{"compound": "Al2SrTe4", "system": "thin (100)-oriented layer, about 12 Å thick (on the ordered crystal's own axes), with S for the outermost Te", "method": "hybrid DFT (HSE06)", "ionization energy [eV]": 5.79}
{"compound": "Sb2S2Te", "space_group": "R-3m", "system": "two-dimensional crystal, 3 layers", "method": "r2SCAN+D4", "ionization energy [eV]": 5.92}
{"compound": "Bi3Sb3S2Te7", "space_group": "P1", "system": "two-dimensional crystal, 2 layers", "method": "DFT (LDA)", "remark": "doubtful", "ionization energy [eV]": 5.03}
{"compound": "AlIn3Sb4(11-20) surface", "space_group": "P3m1", "system": "4.5 Å film", "method": "hybrid DFT (HSE06)", "ionization energy [eV]": 5.48}
{"compound": "chalcopyrite BeGeN2(110) surface", "system": "8.9 Å film", "method": "HSE12", "ionization energy [eV]": 7.00}
{"compound": "CuRbO2(100) surface", "space_group": "C2/c", "system": "9.6 Å film", "method": "hybrid DFT (HSE06)", "ionization energy [eV]": 6.27}
{"compound": "anti-CdCl2-type Cs2O(11-20) surface", "space_group": "R-3m", "system": "8.3 Å film", "method": "DFT (r2SCAN)", "ionization energy [eV]": 2.00}
{"compound": "Zn2OS", "space_group": "I-42d", "system": "(110) surface, 7.0 Å film", "method": "rMS-RPBEl", "ionization energy [eV]": 5.79}
{"compound": "In2Al3PAs4", "space_group": "Cm", "system": "(010) surface, 8.2 Å film", "method": "rev-vdW-DF2", "ionization energy [eV]": 5.43}
{"compound": "TiHf4SSe9", "space_group": "Cm", "system": "two-dimensional crystal, 2 layers", "method": "rVV10", "ionization energy [eV]": 5.63}
{"compound": "Ga6PAs5(100) surface", "space_group": "C2", "system": "11.9 Å film", "method": "hybrid DFT (HSE06)", "ionization energy [eV]": 5.40}
{"compound": "Zn2Hg3Te5(100) surface", "space_group": "C2", "system": "10.0 Å film", "method": "vdW-DF3-opt2", "ionization energy [eV]": 5.41}